Calculated properties

At the r²SCAN level, hexagonal LiSrBr3 (No. 194) shows an electronic permittivity of 2.83, a lowest optical vibration at Γ of 23 cm⁻¹, a highest vibration at Γ, with the longitudinal shift of 281 cm⁻¹ and a mean frequency of the polar vibrations of 110 cm⁻¹.
At the r²SCAN level, hexagonal Zr3B5C (No. 189) shows a net magnetic moment of 0.00 μB/atom.
According to r²SCAN, Cu3TaTe4 (P-43m) has a formation energy of -0.33 eV/atom.
At the r²SCAN level, cubic MgBe13 (No. 226) shows a share of sunlight that a flat surface absorbs of 44 %, a plasmonic quality −ε1/ε2 at 555 nm of 0.00, a reflectance at 555 nm of 62 %, a transmittance of daylight through a film 10 nm thick of 12 %, a contrast of the reflectance between polarisations at 555 nm of 0 points and a ratio of the second-greatest to the greatest of the three principal plasma energies of 1.
At the r2SCAN+rVV10 level, orthorhombic Ti2O3 (No. 63) (wavelength: 633, thickness: 10) shows a reflectance at 633 nm of 43 %, a plasmonic quality −ε1/ε2 at 633 nm of 0.00, a lightness L* of 70, a redness a* of -7, a yellowness b* of 18 and a chroma C* of 19.
At the rev-vdW-DF2 level, tetragonal Pb2O (No. 136) shows a net magnetic moment of 0.00 μB/atom.
At the GGA-PBEsol level, tetragonal Rh2BeH2 (No. 139) shows a formation energy of -0.27 eV/atom.
At the PBE, from the optical spectrum level, Na3VPt4 (I-43m) (wavelength: 633, thickness: 10) shows a plasma energy of the free electrons of 2.59 eV.
According to r²SCAN, rhombohedral Ti3Co5Ni15P6 (No. 160) (remark: the magnetic order is undecided) has a largest atomic moment of 0.36 μB, a magnetisation of 0.00 T, a size of the spin polarisation at Fermi level of 2 % and a lead of parallel spins over the best other order of -1 meV per magnetic atom.
According to HSE06, on the structure from r2SCAN, of the electrons alone, at long wavelengths, orthorhombic CsGaO2 (No. 36) has a refractive index in HSE06 of 1.645 and a birefringence in HSE06 of 0.054.
According to r2SCAN+rVV10, monoclinic AgCuO2 (No. 12) has a formation energy of -0.52 eV/atom.
According to r²SCAN, rhombohedral AuRhS2 (No. 166) has a net magnetic moment of 0.00 μB/atom.
According to r²SCAN, tetragonal K2TlAgF4 (No. 123) has a formation energy of -2.18 eV/atom.
At the HSE level, orthorhombic CaNH (No. 59) shows a calculated band gap of 2.81 eV.
At the a learned potential, quasi-harmonic to first order, on a structure that the potential relaxed and DFT didn't level, hexagonal Zr5CoBi3 (No. 193) shows a mean linear thermal expansion at 300 K by a learned potential of 10.6 10⁻⁶/K, a mean linear thermal expansion from 300 to 1000 K by a learned potential of 10.9 10⁻⁶/K, a mean Grüneisen parameter at 300 K by a learned potential of 1.92, a thermal pressure coefficient at 300 K by a learned potential of 3.58 MPa/K, a thermal expansion along a at 300 K by a learned potential of 9.4 10⁻⁶/K and a thermal expansion along b at 300 K by a learned potential of 9.4 10⁻⁶/K.
At the r2SCAN+rVV10 level, Sr3Ag4Te (R-3m) shows a density of 5.91 g/cm³, an energy above competing phases of 38 meV/atom, a cohesive energy of 3.30 eV/atom and a states at Fermi level of 0.37 per eV per atom.